{"compound": "metal–ferroelectric–metal stack (P4mm PbZr₀.₅Ti₀.₅O₃ (001) film, RhAl (001) electrodes with Rh termination, short-circuited)", "system": "17 cation planes thick, ending in PbO, ordered alloy, CsCl-type RhAl strained to fit the film, abrupt single-domain model, planes counted from the interface that the polarization points away from", "method": "r²SCAN+rVV10", "remark": "not checked against measurements; the electrode is strained by up to 5.2%", "layer-resolved out-of-plane cation–anion polar shift (cation layer 1) [Å]": 0.54, "layer-resolved out-of-plane cation–anion polar shift (cation layer 2) [Å]": 0.31, "layer-resolved out-of-plane cation–anion polar shift (cation layer 3) [Å]": 0.47, "layer-resolved out-of-plane cation–anion polar shift (cation layer 4) [Å]": 0.35, "layer-resolved out-of-plane cation–anion polar shift (cation layer 5) [Å]": 0.47, "layer-resolved out-of-plane cation–anion polar shift (cation layer 6) [Å]": 0.35}